Simulation summary

- monoclinic Sn3MgBa3 (C2/m, #12): r²SCAN+rVV10 elongation of the equilibrium morphology 1.07, particle flatness (Wulff model) 1.474, percentage of total facet area from the dominant form in the equilibrium morphology 34 %, ⟨γ⟩_Wulff 0.61 J/m2, energy of formation of a 5 nm nanocrystal -0.591 eV per atom, equilibrium morphology sphericity 0.90